Computed values

| Compound | Symmetry | Case | Theory | Remark | Surface energy γ [J/m2] |
|---|---|---|---|---|---|
| GaCuGeSiP$_4$ | I$\bar{4}$, no. 82 | (100) surface plane | DFT (r2SCAN) | - | 1.08 |
| scandium hafnium tantalum nitride Sc$_8$Hf$_3$TaN$_{12}$ | P6$_3$/mmc, no. 194 | (10$\bar{1}$0) surface plane | DFT (r2SCAN) | - | 3.01 |
| Ta-V-Re compound TaVRe$_2$ | Fm$\bar{3}$m, no. 225 | (221) surface plane | DFT (r2SCAN) | - | 3.65 |
| SnTi$_2$Al$_2$Si$_2$O$_{13}$ | P312, no. 149 | (11$\bar{2}$0) surface plane | DFT (r2SCAN) | - | 1.33 |
| tellurium disulfide | R$\bar{3}$m, no. 166 | (0001) surface plane | r²SCAN+rVV10 | - | 0.15 |
| LiCa3O | Pm-3m | (310) surface | DFT (r2SCAN) | - | 0.56 |
| magnesium tungsten molybdenum nitride Mg$_3$W$_2$Mo$_3$N$_{10}$ | R3m, no. 160 | (01$\bar{1}$2) surface plane | DFT (r2SCAN) | may be polar | 2.81 |
| zinc cobalt sulfide Zn$_4$CoS$_5$ | I$\bar{4}$, no. 82 | (130) surface plane | DFT (r2SCAN) | - | 0.78 |
| CaSiN2 | P212121 | (101) surface, another cut | DFT (r2SCAN) | may be polar | 2.05 |
| TiAuTl | F-43m | (311) surface | DFT (r2SCAN) | may be polar | 1.25 |
| lanthanum scandium telluride LaSc$_2$Te$_4$ | Cmcm, no. 63 | (001) surface plane | r²SCAN+rVV10 | - | 0.62 |
| NaGaSnP2 | P63mc | (0001) surface | r²SCAN+rVV10 | - | 0.65 |
| Cr2BeSi3 | P3112 | (11-22) surface | DFT (r2SCAN) | - | 1.95 |
| Ru-Ga-Al compound RuGa$_2$Al | P4$_2$/mnm, no. 136 | (112) surface plane | DFT (r2SCAN) | - | 1.58 |
| Sc-Zr-Os compound ScZr$_4$Os$_5$ | R$\bar{3}$m, no. 166 | (10$\bar{1}$7) surface plane | DFT (r2SCAN) | - | 2.82 |
| IrTe3 | P21/c | (001) surface | r²SCAN+rVV10 | - | 0.63 |
| LaSnF | P4/nmm | (113) surface | DFT (r2SCAN) | - | 0.45 |
| magnesium gallium aluminum oxide MgGaAlO$_4$ | Imma, no. 74 | (120) surface plane | DFT (r2SCAN) | - | 1.48 |
| PrNi2B2C | I4/mmm | (112) surface, no spin | DFT (r2SCAN) | - | 1.44 |
| B2 HfPt | Pm-3m | (221) surface | DFT (r2SCAN) | perhaps lowered by a distortion | 1.57 |
| Ir$_2$CoSeS$_3$ | R$\bar{3}$m, no. 166 | (10$\bar{1}$1) surface plane | r²SCAN+rVV10 | - | 1.54 |
| InCdHgAgS$_4$ | I$\bar{4}$, no. 82 | (110) surface plane | r²SCAN+rVV10 | - | 0.53 |
| HfTe3 | P21/m | (10-3) surface | r²SCAN+rVV10 | - | 0.30 |
| Ir$_8$V$_2$Nb$_3$Ta$_3$Ge$_8$ | P$\bar{4}$, no. 81 | (110) surface plane | DFT (r2SCAN) | may be polar | 2.49 |